Computed values

[r2SCAN] tetragonal Mg2CdN2 (I4/mmm), in the Mg2ZnN2 lattice: density of electronic states g(E) within roughly 0.2 eV on either side of the Fermi level = 0.101 states/eV per atom
[OFR2] white tin (tin): density of electronic states g(E) within roughly 0.2 eV on either side of the Fermi level = 0.459 states/eV per atom, average Fermi velocity = 12.71 10⁵ m/s
[MS-B86bl] hexagonal dihafnium sulfide (P63/mmc), ε_biax = -1.5% in the (0001) plane (remark: doubtful): density of electronic states g(E) within roughly 0.2 eV on either side of the Fermi level = 0.487 states/eV per atom
[HSE06] orthorhombic SrAlZn2Ga (Imm2): density of electronic states g(E) within roughly 0.2 eV on either side of the Fermi level = 0.298 states/eV per atom
[HSE03] Hf2SnC (R3m): density of electronic states g(E) within roughly 0.2 eV on either side of the Fermi level = 0.290 states/eV per atom, average Fermi velocity = 7.619 10⁵ m/s
[HSE06] MoC (Cmcm), at 12 GPa: density of electronic states g(E) within roughly 0.2 eV on either side of the Fermi level = 0.355 states/eV per atom, average Fermi velocity = 7.557 10⁵ m/s
[HSE06] orthorhombic SnC5Si2 (Amm2): density of electronic states g(E) within roughly 0.2 eV on either side of the Fermi level = 0.155 states/eV per atom
[HSE06] orthorhombic PtZn2Cu (Cmmm): density of electronic states g(E) within roughly 0.2 eV on either side of the Fermi level = 0.271 states/eV per atom, average Fermi velocity = 9.511 10⁵ m/s, polycrystalline shear modulus in the Voigt-Reuss-Hill approximation = 49.64 GPa, polycrystalline Young's modulus (Hill) = 133.9 GPa, νH = 0.348, isotropic aggregate VP = 4.271 km s⁻¹
[HSE06] monoclinic Ti3MoAl4 (C2): density of electronic states g(E) within roughly 0.2 eV on either side of the Fermi level = 0.585 states/eV per atom
[r2SCAN] orthorhombic Pt4AgTiCu4 (Pmmm), ε_biax = -3% in the (100) plane: density of electronic states g(E) within roughly 0.2 eV on either side of the Fermi level = 0.400 states/eV per atom, strain energy = 16.66 meV/atom, ⟨σ∥⟩ (tension positive) = -6.335 GPa
[r2SCAN] NiB (Cmcm): density of electronic states g(E) within roughly 0.2 eV on either side of the Fermi level = 0.269 states/eV per atom, average Fermi velocity = 4.826 10⁵ m/s
[MS0] orthorhombic HfTaW2C4 (Cmmm), in the HfTaNb2C4 lattice: density of electronic states g(E) within roughly 0.2 eV on either side of the Fermi level = 0.359 states/eV per atom
[PBEsol] trigonal CuPd (P3m1): density of electronic states g(E) within roughly 0.2 eV on either side of the Fermi level = 0.588 states/eV per atom, average Fermi velocity = 5.287 10⁵ m/s, orientationally averaged unscreened plasma frequency = 6.409 eV, intraband plasma energy for polarisation parallel to the basal plane = 6.882 eV, free-carrier plasma energy in the c direction = 5.339 eV, directionally averaged resistivity–mean free path product = 7.885 10⁻¹⁶ Ω m²
[BEEF-vdW] orthorhombic RuPt3 (Cmmm): density of electronic states g(E) within roughly 0.2 eV on either side of the Fermi level = 1.666 states/eV per atom, average Fermi velocity = 2.899 10⁵ m/s
[r2SCAN] trigonal TiRu2MoN4 (P3m1): density of electronic states g(E) within roughly 0.2 eV on either side of the Fermi level = 0.669 states/eV per atom
[WC] ZnSc2Hf (P4/mmm), on the lattice of MgSc2Hf: density of electronic states g(E) within roughly 0.2 eV on either side of the Fermi level = 1.201 states/eV per atom, average Fermi velocity = 2.141 10⁵ m/s
[r2SCAN+rVV10] hexagonal TiNiGe (P-6m2): density of electronic states g(E) within roughly 0.2 eV on either side of the Fermi level = 0.621 states/eV per atom, average Fermi velocity = 3.185 10⁵ m/s
[AM05] RuPt (Pm-3m): density of electronic states g(E) within roughly 0.2 eV on either side of the Fermi level = 1.404 states/eV per atom, average Fermi velocity = 4.025 10⁵ m/s
[PBEsol] Y3PdZn3Si2 (P-62m): density of electronic states g(E) within roughly 0.2 eV on either side of the Fermi level = 0.446 states/eV per atom, polycrystalline shear modulus in the Voigt-Reuss-Hill approximation = 49.41 GPa, polycrystalline Young's modulus (Hill) = 126.3 GPa, C11 = 144.2 GPa, C12 = 38.98 GPa, C13 = 92.61 GPa
[rMS-RPBEl] trigonal InGa3P2Sb2 (P3m1), +3% equibiaxial strain in (0001), other strain components zero: density of electronic states g(E) within roughly 0.2 eV on either side of the Fermi level = 0.042 states/eV per atom
[PBEsol] luzonite Cu3AsS4, +2% uniaxial deformation along [100]: density of electronic states g(E) within roughly 0.2 eV on either side of the Fermi level = 0.192 states/eV per atom, strain energy = 1.319 meV/atom, tension-positive uniaxial stress = 1.193 GPa
[LDA (VWN)] tetragonal AuAg2In (I4/mmm): density of electronic states g(E) within roughly 0.2 eV on either side of the Fermi level = 0.286 states/eV per atom, average Fermi velocity = 11.24 10⁵ m/s
[PBEsol] tetragonal HfZrTi2As2 (I4mm), under 2.5 GPa pressure: density of electronic states g(E) within roughly 0.2 eV on either side of the Fermi level = 0.493 states/eV per atom
[TASK] MgPbSi2Sb4 (I-4): density of electronic states g(E) within roughly 0.2 eV on either side of the Fermi level = 0.061 states/eV per atom
[vdW-DF-C09] tetragonal WPd4 (I4/m): density of electronic states g(E) within roughly 0.2 eV on either side of the Fermi level = 0.747 states/eV per atom
[r2SCAN] Y2NiAg (Amm2), +4.5% shear strain between [001] and [100]: density of electronic states g(E) within roughly 0.2 eV on either side of the Fermi level = 0.637 states/eV per atom, average Fermi velocity = 4.116 10⁵ m/s, strain energy = 3.633 meV/atom, shearing stress (τ) = 1.161 GPa
[HSE12] Ag5Sn (R32): density of electronic states g(E) within roughly 0.2 eV on either side of the Fermi level = 0.235 states/eV per atom
[r2SCAN] trigonal Y2Zn6Sn (P-3m1): density of electronic states g(E) within roughly 0.2 eV on either side of the Fermi level = 0.581 states/eV per atom
[LDA] orthorhombic CaTi2N3 (Immm): density of electronic states g(E) within roughly 0.2 eV on either side of the Fermi level = 0.376 states/eV per atom
[PBEsol] hexagonal MnPd5 (P-62m) (remark: not the ground state): density of electronic states g(E) within roughly 0.2 eV on either side of the Fermi level = 1.328 states/eV per atom, spin polarization near EF = 20.09 %, polycrystalline shear modulus in the Voigt-Reuss-Hill approximation = 52.46 GPa, polycrystalline Young's modulus (Hill) = 143.7 GPa, C11 = 253.9 GPa, C12 = 163.4 GPa
[vdW-DF] trigonal HfReS2Te2 (P3m1): density of electronic states g(E) within roughly 0.2 eV on either side of the Fermi level = 0.568 states/eV per atom
[HSE06] rhombohedral Mg2InN (R-3m): density of electronic states g(E) within roughly 0.2 eV on either side of the Fermi level = 0.169 states/eV per atom, average Fermi velocity = 6.370 10⁵ m/s